Calculated properties

## SiBrCH₃ adsorbed on the Si-terminated TiSi(210) surface (b < c < a)
rev-vdW-DF2 results
shortest Si_ads–Si_surf distance: 2.45 Å
shortest Si–Ti bond length between adsorbate and surface: 2.47 Å
shortest Br–Ti bond length between adsorbate and surface: 2.65 Å
length of the C–H bond in the adsorbed state: 1.10 Å
length of the C–Si bond in the adsorbed state: 1.89 Å
length of the Si–Br bond in the adsorbed state: 2.47 Å

## SiBrI on Si-terminated tetragonal WSi₂(112)
rev-vdW-DF2 results
shortest Si_ads–Si_surf distance: 2.27 Å
shortest Si–W bond length between adsorbate and surface: 2.55 Å
length of the Br–Si bond in the adsorbed state: 2.27 Å
length of the Si–I bond in the adsorbed state: 2.51 Å

## atomic Si adsorbed on Si-terminated C54-TiSi2(111) precovered with 8.8 Si per nm², surface cell area 1.36 nm²
rev-vdW-DF2 results
shortest Si_ads–Si_surf distance: 2.53 Å
shortest Si–Ti bond length between adsorbate and surface: 2.78 Å

## SiH3SiH adsorbed on Si-terminated tetragonal MoSi2(112)
rev-vdW-DF2 results
shortest Si_ads–Si_surf distance: 2.28 Å
shortest Si–Mo bond length between adsorbate and surface: 2.63 Å
longest silicon-hydrogen bond length in the adsorbate: 1.50 Å
d(Si–Si) in the adsorbate: 2.34 Å

## SiH2 adsorbed on Si-terminated TaSi2(10-12)
rev-vdW-DF2 results
shortest Si_ads–Si_surf distance: 2.48 Å
shortest Si–Ta bond length between adsorbate and surface: 2.59 Å
shortest H–Ta bond length between adsorbate and surface: 1.90 Å
longest silicon-hydrogen bond length in the adsorbate: 1.76 Å

## SiH2CH3 adsorbed on Si-terminated ZrSi2(021) (axes c < a < b)
rev-vdW-DF2 results
shortest Si_ads–Si_surf distance: 2.33 Å
shortest Si–Zr bond length between adsorbate and surface: 3.01 Å
shortest H–Zr bond length between adsorbate and surface: 2.14 Å
length of the C–H bond in the adsorbed state: 1.10 Å
length of the C–Si bond in the adsorbed state: 1.88 Å
longest silicon-hydrogen bond length in the adsorbate: 1.56 Å

## SiH2 adsorbed on bare NiSi(010), in the setting Pnma, whose b is the shortest axis, coverage 0.89 per nm², intact
r2SCAN+rVV10 results
remark: the thin slab distorts; the surface is metastable, as it has a lower form; at best metastable, as a reacted form is lower in r2SCAN+rVV10; a bond of the surface opens
d(Si_ads–Si_surf), shortest: 2.39 Å
shortest bond from adsorbate Si to surface Ni: 2.27 Å
shortest bond from adsorbate H to surface Ni: 1.63 Å
maximum change in Si–H bond length upon adsorption: 0.139 Å

## cyclo[CH(SiCl2)CHCHCHCH] adsorbed on Si-terminated NiSi2(111)
rev-vdW-DF2 results
shortest Si_ads–Si_surf distance: 2.30 Å
shortest C–Si bond length between adsorbate and surface: 2.01 Å
longest chlorine-silicon bond length in the adsorbate: 2.09 Å
length of the Si–C bond in the adsorbed state: 1.88 Å
longest C-C bond length in the adsorbate: 1.56 Å

## adsorbed SiHCH₃ on Si-terminated NbSi₂(10-12)
rev-vdW-DF2 results
shortest Si_ads–Si_surf distance: 2.51 Å
shortest Si–Nb bond length between adsorbate and surface: 2.57 Å
shortest H–Nb bond length between adsorbate and surface: 1.92 Å
length of the C–H bond in the adsorbed state: 1.10 Å
length of the C–Si bond in the adsorbed state: 1.88 Å
length of the Si–H bond in the adsorbed state: 1.73 Å

## SiFI adsorbed on Si-terminated PtSi(011) (axes b < a < c)
rev-vdW-DF2 results
shortest Si_ads–Si_surf distance: 2.44 Å
shortest Si–Pt bond length between adsorbate and surface: 2.46 Å
length of the F–Si bond in the adsorbed state: 1.62 Å
length of the Si–I bond in the adsorbed state: 2.52 Å